At the HSE12s level, GeSi2 (I41/amd) shows a theoretical band-gap energy of 1.04 eV.